First-principles data

GGA-PBE gives a (10-10) slab of hexagonal diamond (C) (13.1 Å film, hydrogen-capped) an E_surf with the bulk solid and H2 molecules as reference states of -0.734 J m⁻².
DFT-LDA gives the (100) surface of GeSi3 (Fmm2) (7.8 Å film, hydrogen-capped) an E_surf with the bulk solid and H2 molecules as reference states of 0.064 J m⁻².
PET-MAD-S 1.6 (machine-learned potential) gives a (11-20) slab of GeSi2 (P3m1, no. 156) (5.8 Å film, hydrogen-capped) an E_surf with the bulk solid and H2 molecules as reference states of 0.289 J m⁻².
optB88-vdW gives a (10-10) slab of wurtzite Si0.5Ge0.5 (13.6 Å film, hydrogen-capped) (remark: doubtful: it includes the strain energy of another functional's geometry) an E_surf with the bulk solid and H2 molecules as reference states of 0.366 J m⁻².
GGA-PBEsol gives the (10-10) surface of 2H-SiC (P63mc) (13.4 Å film, hydrogen-capped) (remark: doubtful: it includes the strain energy of another functional's geometry) an E_surf with the bulk solid and H2 molecules as reference states of -0.001 J m⁻².
optB88-vdW predicts that the (11-20) surface of Sn2GeSi (R3m) (8.6 Å film, hydrogen-capped) (remark: doubtful: it includes the strain energy of another functional's geometry) has an E_surf with the bulk solid and H2 molecules as reference states of 0.522 J m⁻².
GGA-PBEsol predicts that a (0001) slab of ordered Sn0.5Ge0.5 (R-3m, no. 166) (21.2 Å film, hydrogen-capped) has an E_surf with the bulk solid and H2 molecules as reference states of 0.425 J m⁻².
DFT-LDA predicts that a (11-20) slab of ordered Si0.5Ge0.25Sn0.25 (R3m, no. 160) (6.1 Å film, hydrogen-capped) (remark: doubtful: it includes the strain energy of another functional's geometry) has an E_surf with the bulk solid and H2 molecules as reference states of 0.084 J m⁻².
SCAN predicts that a (001) slab of diamond cubic Si (4.1 Å film, hydrogen-capped) (remark: doubtful: it includes the strain energy of another functional's geometry) has an E_surf with the bulk solid and H2 molecules as reference states of 0.437 J m⁻².
PET-OMat-S (machine-learned potential) gives the (110) surface of α-Sn (Fd-3m) (11.8 Å film, hydrogen-capped) an E_surf with the bulk solid and H2 molecules as reference states of 0.413 J m⁻².
PET-OMat-S (machine-learned potential) predicts that a (111) slab of α-Ge (13.1 Å film, hydrogen-capped) has an E_surf with the bulk solid and H2 molecules as reference states of 0.219 J m⁻².
GGA-PBE gives the (010) surface of SnSi5 (Imm2) (11.9 Å film, hydrogen-capped) (remark: doubtful: it includes the strain energy of another functional's geometry) an E_surf with the bulk solid and H2 molecules as reference states of 0.146 J m⁻².
PET-OMat-S (machine-learned potential) gives the (100) surface of GeSi5 (I-4m2) (7.7 Å film, hydrogen-capped) an E_surf with the bulk solid and H2 molecules as reference states of 0.111 J m⁻².
SevenNet-0 (machine-learned potential) predicts that a (11-20) slab of ordered Sn0.25Si0.75 (P3m1, no. 156) (6.1 Å film, hydrogen-capped) has an E_surf with the bulk solid and H2 molecules as reference states of 0.045 J m⁻².
PET-OMAD-S (machine-learned potential) gives a (11-20) slab of ordered Sn0.25Si0.25Ge0.5 (R3m, no. 160) (6.3 Å film, hydrogen-capped) an E_surf with the bulk solid and H2 molecules as reference states of 0.245 J m⁻².
GGA-PBEsol predicts that a (110) slab of zinc-blende SnC (7.1 Å film, hydrogen-capped) has an E_surf with the bulk solid and H2 molecules as reference states of -0.219 J m⁻².
GGA-PBE predicts that the (100) surface of Sn2Ge3 (C2/m) (6.2 Å film, hydrogen-capped) has an E_surf with the bulk solid and H2 molecules as reference states of 0.424 J m⁻².
GGA-PBE predicts that the (100) surface of Sn2SiGe3 (Imm2) (4.2 Å film, hydrogen-capped) (remark: doubtful: it includes the strain energy of another functional's geometry) has an E_surf with the bulk solid and H2 molecules as reference states of 0.323 J m⁻².
PET-MAD-S 1.6 (machine-learned potential) predicts that a (100) slab of Ge2Si (I-4m2, no. 119) (6.0 Å film, hydrogen-capped) has an E_surf with the bulk solid and H2 molecules as reference states of 0.359 J m⁻².
GGA-PBE gives the (010) surface of Si3Ge2Sn (Imm2) (4.0 Å film, hydrogen-capped) (remark: doubtful: it includes the strain energy of another functional's geometry) an E_surf with the bulk solid and H2 molecules as reference states of 0.201 J m⁻².
PBE+D3 predicts that a (11-20) slab of ordered Sn0.25Ge0.75 (R3m, no. 160) (4.2 Å film, hydrogen-capped) (remark: doubtful: it includes the strain energy of another functional's geometry) has an E_surf with the bulk solid and H2 molecules as reference states of 0.446 J m⁻².
AM05 predicts that a (101) slab of SnSi2 (I41/amd, no. 141) (8.0 Å film, hydrogen-capped) (remark: doubtful: it includes the strain energy of another functional's geometry) has an E_surf with the bulk solid and H2 molecules as reference states of 0.138 J m⁻².
PET-OMAD-S (machine-learned potential) predicts that a (11-20) slab of SnSi2Ge3 (P3m1, no. 156) (4.1 Å film, hydrogen-capped) has an E_surf with the bulk solid and H2 molecules as reference states of 0.225 J m⁻².
r²SCAN predicts that a (010) slab of ordered Si0.5Sn0.5 (Imm2, no. 44) (11.1 Å film, hydrogen-capped) has an E_surf with the bulk solid and H2 molecules as reference states of 0.228 J m⁻².